We ran r2SCAN on HfRu5Si2Zr2 in P4/mbm and found that its reflectance (450 nm) is 51 %, its reflectance (550 nm) is 53 %, its reflectance (633 nm) is 54 % and its reflectance (650 nm) is 54 %.

We ran r2SCAN on TaVRh2 in P4/mmm and found that its reflectance (450 nm) is 58 %, its reflectance (550 nm) is 55 %, its reflectance (633 nm) is 57 % and its reflectance (650 nm) is 57 %.

We ran r2SCAN on Au4Ba2Ge3Pd in P-4m2 and found that its reflectance (450 nm) is 55 %, its reflectance (550 nm) is 55 %, its reflectance (633 nm) is 48 % and its reflectance (650 nm) is 46 %.

When Au3BaSi in R3m is calculated with r2SCAN, the reflectance (450 nm) is 35 %, the reflectance (550 nm) is 42 %, the reflectance (633 nm) is 56 % and the reflectance (650 nm) is 58 %.

We ran r2SCAN on Cu9LaSr2 in R-3m and found that its reflectance (450 nm) is 52 %, its reflectance (550 nm) is 58 %, its reflectance (633 nm) is 61 % and its reflectance (650 nm) is 62 %.

We ran r2SCAN on Ca5Pd in Pmma and found that its reflectance (450 nm) is 52 %, its reflectance (550 nm) is 67 %, its reflectance (633 nm) is 73 % and its reflectance (650 nm) is 74 %.

When kagome FeSn in P6/mmm is calculated with r2SCAN, the reflectance (450 nm) is 48 %, the reflectance (550 nm) is 53 %, the reflectance (633 nm) is 56 % and the reflectance (650 nm) is 57 %.

We ran r2SCAN on Mg3Ni2Si3 in Cmcm and found that its reflectance (450 nm) is 48 %, its reflectance (550 nm) is 51 %, its reflectance (633 nm) is 57 % and its reflectance (650 nm) is 58 %.